Computed values

We ran r²SCAN on O impurity at an interstitial site in the Σ75 asymmetric GB of fcc Cu, θ = 52.2°, (3 4̄ 0)/(2 1̄1 10) (MLFF-screened site, rank 50 out of 96 counting from the most stable, areal solute concentration 1.04 atoms/nm²) (remark: not checked against measurements) and found that its impurity segregation energy from the most stable site in the copper bulk (negative if the impurity is bound) is -0.80 eV.